Crystal	Case	Functional	Remark	Initial-state average ICOHP of the back bonds to N left unbroken, for surface Nb that gains 1 added F neighbours [eV]	avg. ICOHP (Nb–N back bonds, intact), after modification, surface Nb bound to 1 added F [eV]
initially bare NbN(100), after replacing 1.3 N per nm² by 3 F each	0.78 nm² cell	r2SCAN+rVV10	from a provisional projection	-3.76	-3.33